[B3LYP-D4/C-PCM with no outer waters] aqueous [Hf(C6H4NO2)(OH)3(H2O)2] complex, capped octahedral, singlet, ligand bound by 1 carboxyl O and 1 ring N; ligand, in any protonation state: picolinate: r(Hf–O_carboxyl) = 2.205 Å, bond length d(Hf–N) to the ligand's ring donor atom = 2.422 Å, shortest Hf–OH bond length = 2.036 Å, longest Hf–O(hydroxide) bond length = 2.045 Å, r_min(Hf–O_water) = 2.356 Å, longest Hf–OH2 bond length = 2.368 Å